DFT results

1. CsNaZn$_3$O$_4$ [Cm]: r²SCAN mean Bader charge (Cs) 0.79 e, mean Bader charge (Na) 0.85 e, mean Bader charge (Zn) 1.23 e, mean Bader charge (O) -1.34 e
2. Hf$_2$Pd$_9$In [P4/mmm]: r²SCAN mean Bader charge (Hf) 1.85 e, mean Bader charge (Pd) -0.50 e, mean Bader charge (In) 0.81 e